Simulation summary

GGA-PBEsol predicts that In₃PSb₂ (Cm, #8) has a V/N of 25 Å3/atom.
GGA-PBEsol predicts that Ti₅Mo₄Ni (P4/mmm, #123) has a V/N of 15 Å3/atom.
GGA-PBEsol gives Pb₄CdTe₅ (I4/mmm, #139) (biaxially strained by -1% in the (001) plane) a V/N of 32 Å3/atom.
GGA-PBEsol predicts that Pb2GeSiP4 (I-4) has a V/N of 22 Å3/atom.